Task: estimate the OFR2 result for tetragonal As2Mg4NaP [No. 123].
Answer: cell volume per atom 22.8 Å³ per atom

Q: What does r2SCAN meta-GGA give for orthorhombic AlPd6Sn [No. 38]?
A: The cell volume per atom is 15.3 Å³ per atom.